Computed values

At the DD-RSH-CAM level, Ag<sub>i</sub> in alpha-GeTe (space group No. 160) shows a shortest Ag–Te bond length, q = +1 of 2.80 Å and a shortest Ag–Ge bond length, q = -1 of 2.52 Å.